{"compound": "wurtzite AlN", "space_group": "P63mc", "system": "B on Al's site next to Si on Al's site, charge 0, spin 1/2, about C1 symmetry, nucleus: Al with 4 N at 1.88 to 1.93 Å, 2.48 Å from the atom with the most spin", "method": "r2SCAN on HSE06 geometries", "²⁷Al C_Q [MHz]": -2.26, "atomic spin population (Voronoi partitioning) [electrons]": 0.063}